Simulation summary

1. RuNi5Cu2 (Immm): DFT (PBEsol) density of states within about 0.4 eV of the Fermi level 1.471 states/eV per atom, spin polarisation near the Fermi level -13.89 %, largest spin moment on one atom 0.430 μB
2. Ta4TiWMo10 (Cmmm): hybrid DFT (HSE06) density of states within about 0.4 eV of the Fermi level 0.491 states/eV per atom, energy of mixing from Ta2TiMo5 and Ta2WMo5 in the I4/mmm structure -6.504 meV/atom
3. tetragonal TiTaNbRh (P4mm): DFT (r2SCAN) density of states within about 0.4 eV of the Fermi level 0.757 states/eV per atom
4. triclinic Re4Al11 (P-1): DFT (PBEsol) density of states within about 0.4 eV of the Fermi level 0.224 states/eV per atom